DFT results

- alpha-quartz SiO2 in P3221, C on O's site next to Ge on Si's site, charge -1, spin 1/2, about C1 symmetry, nucleus: O with 2 Si at 1.61 to 1.62 Å, 3.53 Å from the atom with the most spin: r²SCAN on HSE06 geometries nuclear quadrupole coupling constant of ¹⁷O -5.35 MHz, spin density integrated over the atom's Voronoi cell 0.009 electrons